[HSE06] Si on Ga's site with added H near the interface of amorphous SiO2 on β-Ga2O3(-201), 2.5 Å into the β-Ga2O3 from interface 1 (remark: one site in one model; its depth differs with its charge): net spin magnetic moment in charge state +2 = 0.00 μ_B
[RPBE on r2SCAN geometries] TaC (tantalum carbide) (Fm-3m, #225), vacancy-mediated migration of Ca, on Ta's site, paired with a vacancy of Ta, rich limits set by the pure elements or spontaneous vacancies, ignoring other compounds (remark: the same calculation in r2SCAN missed its lab check; a saddle isn't fully relaxed; diffusion in real samples may be far faster): activation energy for diffusion including vacancy formation in the tantalum-rich limit = 7.86 eV, activation energy for diffusion including vacancy formation in the carbon-rich limit = 7.44 eV
[r2SCAN+rVV10] OH on clean InAs(110), coverage 0.64 per nm², intact (remark: this method missed its lab check): electronic adsorption energy ΔE_ads, exothermic negative = -2.25 eV
[HSE06] ZrSiO4 (I41/amd), Fe on Si's site, with the pure elements as reservoirs (remark: a hybrid suits this metal reservoir poorly; not checked against measurements): defect formation energy at mid-gap = 4.75 eV, favoured charge state with the Fermi energy at the middle of the band gap = -1 e, formation energy (charge +2, Fermi level at VBM) = 4.85 eV, formation energy (charge +1, Fermi level at VBM) = 5.01 eV, formation energy (charge 0, Fermi level at VBM) = 6.16 eV, formation energy (charge -1, Fermi level at VBM) = 7.97 eV
[G0W0@ωB97X-D3(BJ)//ωB97X-D3(BJ)] gaseous MoMeCl2, name: dichloro(methyl)molybdenum (remark: not checked against measurements): electron binding energy of occupied level 7, numbered downward from the highest with degenerate levels taken together = 12.3 eV, electron binding energy of occupied level 8, numbered downward from the highest with degenerate levels taken together = 12.6 eV, electron binding energy of occupied level 9, numbered downward from the highest with degenerate levels taken together = 12.9 eV, electron binding energy of occupied level 10, numbered downward from the highest with degenerate levels taken together = 13.4 eV, electron binding energy of occupied level 11, numbered downward from the highest with degenerate levels taken together = 13.7 eV, electron binding energy of occupied level 12, numbered downward from the highest with degenerate levels taken together = 14.8 eV
[r2SCAN on HSE06 geometries] wurtzite gallium nitride, complex formed by substitutional B on the Ga site and substitutional P on the N site (B(Ga)–P(N)), charge +1, spin 1/2, about Cs symmetry, nucleus: Ga with 4 N at 1.93 to 2.00 Å, 4.37 Å from the atom with the most spin, mean of 2 alike (remark: this charge is never the stable one; the isotropic part lacks core polarization; in a test radical the isotropic part was over 25% off the all-electron value): ⁶⁹Ga isotropic hyperfine coupling = -23.2 MHz, anisotropic part (A∥ − a_iso)/2 of the ⁶⁹Ga hyperfine interaction = 2.31 MHz
[r²SCAN] alpha-Al2O3 (R-3c), Si on Al's site next to interstitial H, net spin 1 μB at charge -1 and 0 μB at charge -2, in a metastable form at charge -2: total mass-weighted distortion ΔQ (-1/-2) = 1.64 amu^½ Å, max. atomic displacement, -1/-2 = 0.14 Å
[r2SCAN with half a core hole] amorphous phase of In-Ga-Zn-O with 1:3:2 cation stoichiometry, O atom (of a hydroxyl; neighbours Ga at 1.88 Å (which has 5 O), In at 2.59 Å (6 O); H at 0.968 Å; 0.97 Å from the defect) at interstitial H (charge +1; as a hydroxyl; nearest metals Ga at 2.4 Å, Zn at 2.6 Å, In at 3.0 Å, Ga at 3.1 Å and Zn at 3.3 Å), 1 eV broadening, energy scale calibrated to ZnO's measured peak (remark: not checked against measurements; a learned potential made the glass): O K-edge absorption cross section at the 1st of 2 peaks = 1.05 Mb, maximum cross-section σ_max of O K-edge absorption peak 2 of 2 = 1.15 Mb
[PBEsol] SiO2(101) (α-cristobalite, 4.9 single silanols/nm²), band of the bend of OH bonded to Si (mixed with the Si-O stretch of OH bonded to Si; motion of the slab's own bonds; the lower in wavenumber of 2 such; 3 modes per cell) at the reacting site after the step Zn-O-H* + HfCl4 → Zn-O-HfCl3* + HCl (earlier: ZnMe2 binds at O-H and loses Me as CH4, then H2O replaces the grafted group's Me with OH, releasing CH4), 1.6 nm² cell (remark: not checked against measurements; the product may have lower forms): out-of-plane IR intensity per cell = 180 km/mol
[r2SCAN+rVV10//rev-vdW-DF2] reaction HfCp2Cl2* → Hf(cyclo[CCHCHCHCH])CpCl2* + H* on Si-terminated HfSi(210) (axes b < c < a) (remark: the same calculation in rev-vdW-DF2 missed its lab check): activation barrier relative to the adsorbed reactant = 0.78 eV, saddle-point energy with respect to the gaseous reactant = -1.31 eV
[HSE06 on r2SCAN geometries] amorphous InZnO_x (In/Zn = 2/1), In atom (bonded to 5 O; 3.99 Å from the defect) at an O vacancy (charge +2; the missing O was bonded to 3 In and 1 Zn; nearest metals In at 2.3 Å, In at 2.5 Å, In at 2.6 Å, In at 2.8 Å and Zn at 2.9 Å) (remark: such values missed their lab check, which had only other elements; a learned potential made the glass; includes a lasting rearrangement of the glass): ¹¹⁵In nuclear quadrupole coupling constant (C_Q) = 229 MHz
[HSE06 on r2SCAN geometries] amorphous phase of In-Ga-Zn-O with 2:1:3 cation stoichiometry, O atom (bonded to 2 In, 1 Ga and 1 Zn; to 1 In, 1 Ga and 1 Zn without the defect; 2.88 Å from the defect) at interstitial H (charge -1; as a hydroxyl; nearest metals Zn at 2.5 Å, Zn at 2.6 Å, Zn at 2.6 Å, Ga at 2.7 Å and In at 2.7 Å) (remark: such values missed their lab check; a learned potential made the glass; it may ionize in a larger cell; metals trap two of the electrons, and in HSE06 such forms are almost never as stable as charge +1): ¹⁷O NMR quadrupolar coupling parameter C_Q = -4.19 MHz
[rev-vdW-DF2] outward diffusion of H at the Si-terminated ZrSi2(021) surface, axes c < a < b, 1.6 H atoms/nm², from its most stable site 2.58 to 5.16 Å deep to that up to 2.58 Å deep (remark: not checked against measurements): overall energy barrier without zero-point correction = 0.23 eV, ΔZPE‡ = -0.04 eV, attempt frequency ν0 (T = 300 °C) = 9.7e+12 s⁻¹
[LDA] Sc-doped rutile TiO2 with 2 Sc replacing Ti and 1 O vacancy per 8 formula units, lowest arrangement found, (110) film clamped to the lattice of RuO2, space group Imm2 (remark: not checked against measurements; for one orientation of the dopants; the film keeps a shear from its dopants' order): strain applied to the film plane via the basal-plane lattice parameter (tension positive) = -3.60 %, in-plane strain imposed via lattice parameter c (positive = tensile) = 1.79 %
[G0W0@ωB97X-D3(BJ)//ωB97X-D3(BJ)] gaseous AlH2(nBu), name: butyldihydridoaluminium (remark: not checked against measurements): electron binding energy of occupied level 2, numbered downward from the highest with degenerate levels taken together = 10.8 eV, electron binding energy of occupied level 3, numbered downward from the highest with degenerate levels taken together = 12.0 eV, electron binding energy of occupied level 4, numbered downward from the highest with degenerate levels taken together = 12.6 eV, electron binding energy of occupied level 5, numbered downward from the highest with degenerate levels taken together = 13.4 eV, electron binding energy of occupied level 6, numbered downward from the highest with degenerate levels taken together = 14.4 eV, electron binding energy of occupied level 7, numbered downward from the highest with degenerate levels taken together = 14.8 eV
[HSE06 on r2SCAN+rVV10 geometries] perovskite BaZrO3 with 1 Mg for Ba in 8 formula units, stress-free, space group Amm2 (remark: not checked against measurements): computed VBM–CBM gap = 4.96 eV
[rev-vdW-DF2] reaction Ni(CH2CHCH2)(Cp)* → Ni(Cp)* + CH2CHCH2* on Ni/Si-terminated NiSi(010) (axes b < a < c) (remark: this method missed its lab check): activation barrier relative to the adsorbed reactant = 0.01 eV, saddle-point energy with respect to the gaseous reactant = -2.66 eV
[HSE06] rhombohedral bismuth selenide (R-3m, #166), substitutional Pb on the Bi site (Pb(Bi)) (remark: a charge may not be stable; a further charge may be stable; this method missed its lab check): most positive thermodynamically stable charge state = 1 e, minimum stable charge q_min = -1 e
[r2SCAN with HSE06 band edges] magnesium aluminate spinel (Fd-3m, #227), substitutional Pd on the Mg site (Pd(Mg)) (remark: such peaks were too low in GaN): photoluminescence peak energy for radiative recombination of a valence-band hole with the defect in charge state -1 = 3.31 eV
[optB88-vdW//rev-vdW-DF2] reaction CHCHCHCHCHO* + O* → CHCHCHCHCO* + OH* on the Pt(111) surface (remark: not checked against measurements): reaction energy at infinite separation of the adsorbed species = -0.42 eV
[DD-r2SCAN] rutile titanium dioxide (P42/mnm, #136), substitutional Re on the Ti site (Re(Ti)), net spin 2 μB at charge +1 and 3 μB at charge 0, in a metastable form at charge +1 (remark: depends on the cell's size; such values missed their lab check): Franck–Condon shift dFC in charge state +1, from the geometry of charge state 0 = 0.81 eV, Huang-Rhys parameter for charge state +1, from the relaxed geometry of charge state 0 = 17, effective mode energy in charge state +1, one-dimensional +1/0 configuration coordinate = 38 meV, Franck–Condon shift dFC in charge state 0, from the geometry of charge state +1 = 0.78 eV, Huang-Rhys parameter for charge state 0, from the relaxed geometry of charge state +1 = 17, effective mode energy in charge state 0, one-dimensional +1/0 configuration coordinate = 37 meV
[HSE06 on r2SCAN+rVV10 geometries] (Na, In)-codoped w-ZnO with Na on 4.17% and In on 4.17% of cation sites, stress-free, one quasi-random Zn44Na2In2O48 cell (remark: this method missed its lab check): computed VBM–CBM gap (counting any defect levels) = 2.39 eV
[rev-vdW-DF2] SiI3OCH(CH3)2* dissociation into CH3CH(CH3)O* and SiI3* on the Si/Ti-terminated Ti5Si3(0001) surface (remark: this method missed its lab check; the program warned about an electronic state; it probably has a faster way to split; further bonds break past the saddle): saddle-point energy with respect to the gaseous reactant = -2.80 eV
[PBEsol on r2SCAN geometries] amorphous Ru50Zr50 with one Ru atom replaced by Pd, mean over sites (remark: not checked against measurements; a learned potential made the glass; sites were chosen for an easy hop of the host's atom): dopant–vacancy pair binding energy, adjacent Ru vacancy, positive if attractive = -0.02 eV, ΔE‡ for the hop into a neighboring Ru vacancy = 0.84 eV